Calculated properties

At the PBEsol on r2SCAN+rVV10 geometries level, a free-standing (001) film of 6 cation layers cut from polar orthorhombic (Pca21) ZrO2 (polar axis c, with 1 × (Cl⁻ added on the positive face and H⁺ added on the negative face) per 27 Å² cell) (remark: not checked against measurements; sensitive to the arrangement of H) shows a vacuum level on the side the polarization points toward minus that on the opposite side of 0.31 eV. According to LDA on r2SCAN+rVV10 geometries, an unsupported 3-cation-layer (001) slab cleaved from ferroelectric o-Hf₀.₅Zr₀.₅O₂ (Pca21) (polar axis c, Hf and Zr in alternate planes, with 2 H2O taken up on each face and 1 × (H⁺ taken off on the positive face and H⁺ added on the negative face) per 26 Å² cell) (remark: not checked against measurements; sensitive to the arrangement of H) has a vacuum level on the side the polarization points toward minus that on the opposite side of 0.44 eV. At the r2SCAN+rVV10 level, an unsupported 5-cation-layer (111) slab cleaved from ferroelectric o-HfO₂ (Pca21) (polar axis c, with 1 H2O taken up on each face and 1 × (H⁺ taken off on the positive face and H⁺ added on the negative face) per 45 Å² cell) (remark: not checked against measurements; sensitive to the arrangement of H) shows a vacuum level on the side the polarization points toward minus that on the opposite side of 0.64 eV and a change in ionization potential relative to the bare film (from the bulk VBM, averaged over both surfaces) of -0.70 eV. At the r2SCAN+rVV10 level, the 4-cation-layer free-standing (0001) slab of hexagonal wurtzite ZnO (P63mc) (2×2 cell, with 2 × (F⁻ added on the positive face and H⁺ added on the negative face) per 36 Å² cell) (remark: not checked against measurements; sensitive to the arrangement of H) shows a vacuum level on the side the polarization points toward minus that on the opposite side of 1.87 eV. According to r2SCAN+rVV10, the 10-cation-layer free-standing (0001) slab of hexagonal wurtzite GaN (P63mc) (2×2 cell, with 3 × (F⁻ added on the positive face and H⁺ added on the negative face) per 35 Å² cell) (remark: not checked against measurements; sensitive to the arrangement of H) has a vacuum level on the side the polarization points toward minus that on the opposite side of 3.74 eV. At the r2SCAN on r2SCAN+rVV10 geometries level, the 4-cation-layer free-standing (0001) slab of hexagonal wurtzite AlN (P63mc) (2×2 cell, with 3 × (OH⁻ added on the positive face and H⁺ added on the negative face) per 33 Å² cell) (remark: not checked against measurements; sensitive to the arrangement of H) shows a vacuum level on the side the polarization points toward minus that on the opposite side of 1.24 eV.